Calculated properties

HSEsol predicts that RuCoPbO6 (P312) (remark: doubtful; without LO-TO splitting) has a highest-frequency Γ mode without LO–TO splitting of 750 cm⁻¹.

PBEsol predicts that HfGa2 (#63) (remark: without LO-TO splitting) has a highest-frequency Γ mode without LO–TO splitting of 228 cm⁻¹.

HSE06 gives Ag2Zn (#139) (+2.4% biaxial strain in the (100) plane) (remark: without LO-TO splitting) a highest-frequency Γ mode without LO–TO splitting of 155 cm⁻¹.

vdW-DF3-opt1 predicts that CaSr2Sb2 (#164) (remark: without LO-TO splitting) has a highest-frequency Γ mode without LO–TO splitting of 146 cm⁻¹.

HSE06 predicts that IrAlCu2 (#99) (remark: without LO-TO splitting) has a highest-frequency Γ mode without LO–TO splitting of 341 cm⁻¹.

r2SCAN gives MnRuNiAl (#216) (+1.5% uniaxial strain along [001]) (remark: without LO-TO splitting) a highest-frequency Γ mode without LO–TO splitting of 323 cm⁻¹.

PET-OMAD-S (machine-learned potential) predicts that In2Ga3As2Sb3 (#160) (-1% biaxial strain in the (10-10) plane) (remark: without LO-TO splitting) has a highest-frequency Γ mode without LO–TO splitting of 246 cm⁻¹.

MACE-MPA-0 (machine-learned potential) gives Nb3Mo4 (R3m) (remark: without LO-TO splitting) a highest-frequency Γ mode without LO–TO splitting of 249 cm⁻¹.